DFT results

r2SCAN gives Rh18Zn11B8 (space group P4/mbm) a mean Bader basin volume (Rh) of 15.2 Å³, a mean Bader basin volume (Zn) of 10.9 Å³ and a mean Bader basin volume (B) of 6.6 Å³.